vdW-DF-cx gives orthorhombic AlCrZnS4 (Imma, orthorhombic) a highest spin moment of any atom of 2.996 μB. GGA-PBEsol gives monoclinic Sn2GeTe4 (C2/m, monoclinic) a Debye temperature (elastic) of 159.5 K. r²SCAN gives the Cl_O defect (site 1 of 9) in monoclinic ScLuLa4O9 (Cm, monoclinic) (1 out of 18) (remark: doubtful: the result may have an error that comes from the set-up or the analysis) a highest spin moment of any atom of 0.097 μB. HSE gives the V_Ir^0 defect (5-fold site) in tetragonal NiIr3La2P4 (P-4m2, tetragonal) (40-atom cell, chemical potentials of the pure elements) (remark: doubtful: it includes the strain energy of another functional's geometry) a formation energy E_f of 2.2 eV. r2SCAN+rVV10 predicts that TiZnIn2 (P4/mmm) has a mean density of states in a window of roughly ±0.4 eV centred on E_F of 0.346 states/eV per atom. MS-B86bl predicts that the Ca_Fe defect (next to 4 Fe and 4 Ga) in D03 GaFe3 (1 out of 24) has a mean density of states in a window of roughly ±0.4 eV centred on E_F of 0.765 states/eV per atom, a spin polarisation in the vicinity of the Fermi level of -40.60 % and a highest spin moment of any atom of 2.556 μB. r2SCAN+SOC predicts that the Pb_Ga defect (4-fold site) in triclinic Ga2In4N5As (P1, triclinic) (1 out of 4) has a mean density of states in a window of roughly ±0.4 eV centred on E_F of 0.060 states/eV per atom. r2SCAN+SOC predicts that the Zn_Ru^0 defect in tetragonal ZnRuHf2 (P4/mmm, tetragonal) (32-atom cell, chemical potentials of the pure elements) has a formation energy E_f of 1.2 eV.